DFT results

Calculations on grain-boundary C in bcc W (Σ5 (001) twist) (interstitial, 1.0 solute atoms/nm²) with r2SCAN + Landauer transport (remark: this method missed its lab check on pure metals' clean boundaries; may not be converged) yield a change in specific resistance relative to the clean grain boundary of -0.26 fΩ m², a resistance–area product (RA) of 1.75 fΩ m², an average electron reflection coefficient of 60.8 % and a Landauer G/A of 0.3469 ×10¹⁵ S/m².

With PBEsol+SOC + Landauer transport, we obtain for interstitial C at the Σ27 35.4° asymmetric GB (1 -4 1)/(-11 -4 5) in fcc Ir (site 134 of 148, sorted from most to least stable with an ML potential, 1.06 solute atoms nm⁻²) (remark: the same calculation in r2SCAN missed its lab check on pure metals' clean boundaries) a change in specific resistance relative to the clean grain boundary of 0.019 fΩ m², a resistance–area product (RA) of 0.667 fΩ m², an average electron reflection coefficient, incident from the (1 -4 1) grain of 56.5 %, an average electron reflection coefficient, incident from the (-11 -4 5) grain of 56.2 % and a Landauer G/A of 0.8439 ×10¹⁵ S/m².